{"compound": "InSn(001) slab", "space_group": "Pmmn", "system": "d_slab = 6.7 Å", "method": "r2SCAN+SOC", "specific surface energy [J m⁻²]": 0.22}
{"compound": "TiIrCoGe(100) slab", "space_group": "I-4m2", "system": "d_slab = 9.6 Å", "method": "HISS", "remark": "doubtful", "electron work function [eV]": 4.14}